DFT results

Task: estimate the HSE06-D3(BJ)//r²SCAN+rVV10 result for the etch step (*O)2SiF(OH) + HF(g) → (*O)2SiF2 + H2O(g) (HF replacing OH) on low-quartz SiO2 (0001) surface covered with geminal silanols at 9.7 OH groups per nm² (1.44 nm² surface cell).
Answer: calculated gap of the thin slab with its surface states (before the step) 7.45 eV, highest occupied level of the slab (before the step, relative to vacuum) -9.12 eV, lowest unoccupied level of the slab (before the step, relative to vacuum) -1.67 eV, calculated gap of the thin slab with its surface states (at the transition state) 7.45 eV, calculated gap of the thin slab with its surface states (after the step, with any gaseous product gone) 7.40 eV and highest occupied level of the slab (after the step, with any gaseous product gone, relative to vacuum) -9.10 eV

Task: estimate the HSE06-D3(BJ)//r²SCAN+rVV10 result for the reaction Si2Cl6(g) → SiCl3* + SiCl3* (dissociative adsorption) at two bonded surface atoms (bare Si and bare Si) on otherwise H-covered Si(110) (1.25 nm² cell) (remark: its k-points omit Γ, so the gap may be too wide).
Answer: calculated gap of the thin slab with its surface states (before the step) 1.40 eV, highest occupied level of the slab (before the step, relative to vacuum) -5.36 eV, lowest unoccupied level of the slab (before the step, relative to vacuum) -3.96 eV, calculated gap of the thin slab with its surface states (after the step, with any gaseous product gone) 2.47 eV, highest occupied level of the slab (after the step, with any gaseous product gone, relative to vacuum) -6.07 eV and lowest unoccupied level of the slab (after the step, with any gaseous product gone, relative to vacuum) -3.60 eV